SnSb2O6 [P-31m, trigonal] / PBEsol / elastic constant C13 61.50 GPa / elastic constant C33 99.11 GPa / elastic constant C44 36.42 GPa / Poisson's ratio (Hill average) 0.313 / longitudinal speed of sound in a polycrystal 5.211 km/s / transverse speed of sound in a polycrystal 2.720 km/s